{"compound": "Cu2Ga5O2N", "space_group": "R3m", "method": "r2SCAN", "formation enthalpy [eV atom⁻¹]": -0.72}
{"compound": "LuAl3O6", "space_group": "Pnma", "method": "r2SCAN", "average volume per atom [A^3/atom]": 9.5}